{"formula": "monoclinic C13SbN2H11Br2", "sg": "No. 8", "xc": "r²SCAN+rVV10", "computed energy band gap [eV]": 2.2}